First-principles data

## Zr3CN2 (P-3m1), (10-10) facet, 5.6 Å thick layer
RPBE results
electron work function: 3.39 eV

## Al4As2PSb (Pm), neutral antisite Al on the As sublattice (site 1 of 2), cell size N_atoms = 32
HSE06@PBE results
calculated largest eigenvalue gap in the neighborhood of the Fermi level: 0.644 eV
calculated energy separation between the highest filled and lowest empty states: 0.644 eV

## Sn3GeS4Se4, freestanding sheet
DFT (LDA) results
remark: doubtful
electron affinity: 5.81 eV

## Ta3NbO10 (Amm2), As at the O position (site 3 of 6), substituted fraction x = 1/20
DFT-r2SCAN results
remark: doubtful: it includes the strain energy of another functional's geometry
substitution energy E_sub: 5.79 eV

## Sn4Re4AsS15 (P3m1)
DFT-r2SCAN results
electronic DOS in a window of about ±0.4 eV centered on the Fermi energy: 0.281 states/eV per atom

## Pb4S3Te (C2/m)
DFT-PBE results
shortest nearest-neighbor distance: 3.005 Å

## B2 ruthenium aluminide, Pt at the Ru position, substituted fraction x = 1/16
PET-OMat-S (machine-learned potential) results
substitution energy E_sub: -1.42 eV

## CaSnF2I2 (P4mm), freestanding sheet, thickness of 2 layers
HSE06@PBE results
remark: doubtful
ionisation energy: 6.00 eV

## AlGaO3 (R3c)
DFT-PBE results
directionally averaged hole effective mass (harmonic mean): 1.488 m_0

## TaPtS4, sheet
DFT-HSE06 results
calculated energy gap: 0.00 eV

## Ti3InN4 (Pm-3m), S at the N position (next to 6 Ti), substituted fraction x = 1/16
DFT (LDA) results
electronic DOS in a window of about ±0.4 eV centered on the Fermi energy: 0.375 states/eV per atom

## cadmium telluride, (110) slab, roughly 14 angstroms thick
HSE06@PBE results
ionisation energy: 5.63 eV

## lithium hexafluorophosphate (R-3), Sn at the P position, (0001) biaxial strain ε_∥ = +3% (ordered-cell indexing), 1 of 4 sublattice sites
DFT-PBE results
total spin magnetic moment of the cell: 1.001 μ_B
highest spin moment of any atom: 0.081 μ_B

## Ti3CN2 (P-3m1)
DFT-PBE results
remark: without LO-TO splitting
maximum zone-center phonon frequency (no LO-TO splitting): 643 1/cm

## α-copper indium diselenide, Cd at the In position, substituted fraction x = 1/8
MACE-MPA-0+D3(BJ) (machine-learned potential) results
substitution energy E_sub: 0.07 eV

## zinc-blende GaP (F-43m), (110) surface, 11.7 Å film
DFT-HSE06 results
calculated energy gap: 1.88 eV
experiment: GaP (F-43m): band gap = 2.25 eV (p-type)

## GeGa2Sb2Te7 (P3m1), Ti at the Ga position (site 1 of 2), substituted fraction x = 1/8
rVV10 results
a: 4.266 Å
lattice parameter c: 23.51 Å
mean dopant-site bond length (CN = 6): 2.840 Å
change in cell volume per atom: 0.400 %

## LiScCoH5 (P4/nmm)
DFT-PBE results
a: 4.512 Å
lattice parameter c: 6.564 Å

## IrCoCuAl3 (P4mm), Si at the Al position (next to 4 Cu and 4 Ir), substituted fraction x = 1/12
DFT (LDA) results
remark: doubtful: it includes the strain energy of another functional's geometry
substitution energy E_sub: 0.82 eV

## TaWMo2 (Fm-3m), (110) surface, 9.0 Å film
r²SCAN+rVV10 results
remark: doubtful
electronic DOS in a window of about ±0.2 eV centered on the Fermi energy: 0.637 states/eV per atom

## Zn3CdCl6Br2 (P3m1)
PET-MAD-S 1.6+D3(BJ) (machine-learned potential) results
Voigt–Reuss–Hill shear modulus: 12.47 GPa
polycrystalline Young's modulus (Hill): 32.21 GPa
elastic modulus C11: 70.90 GPa
elastic modulus C12: 32.50 GPa
elastic modulus C13: 8.71 GPa
elastic modulus C33: 27.01 GPa

## BiSbSeSTe (P2/m)
PET-MAD-S 1.6+D3(BJ) (machine-learned potential) results
cell volume per atom: 28.9 Å3/atom

## HfSnSi2O8 (Imm2)
DFT-PBEsol results
enthalpy of formation: -2.62 eV atom⁻¹

## TaAg (P4/nmm), (001) facet, 6.0 Å thick layer
DFT-r2SCAN results
electron work function: 4.77 eV

## IrPtO4 (Cmmm), (010) facet, 12.9 Å thick layer
DFT-PBE results
mean nearest-neighbour (NN) spacing: 1.984 Å
film thickness (nucleus to nucleus): 12.20 Å
shortest nearest-neighbor distance: 1.937 Å

## GeSi5 (Imm2), (100) facet, H-terminated 3.9 Å slab
PET-MAD-S 1.6 (machine-learned potential) results
E_surf with the bulk solid and H2 molecules as reference states: 0.261 J/m^2

## CsRbH4P2O8 (Pm)
AM05 results
cell volume per atom: 14.0 Å3/atom

## SnGeO4 (I-4m2)
MACE-MPA-0 (machine-learned potential) results
cell volume per atom: 12.6 Å3/atom

## Cu3Se2 (Cm)
DFT-PBE results
remark: doubtful
electronic DOS in a window of about ±0.4 eV centered on the Fermi energy: 0.574 states/eV per atom

## SrCa2F6, (110) slab, thickness ≈ 10 Å, indexed as {111} in the underlying cubic cell, H substituted for the outermost F
DFT-PBE results
ionisation energy: 5.79 eV

## Al4Se3S (P3m1), neutral S vacancy, 32-atom cell
HSE06+D3(BJ) results
calculated largest eigenvalue gap in the neighborhood of the Fermi level: 1.170 eV
calculated energy separation between the highest filled and lowest empty states: 1.170 eV

## Mn3ReNi8In4 (Pm-3m)
SevenNet-l3i5 (machine-learned potential) results
compression modulus: 142 GPa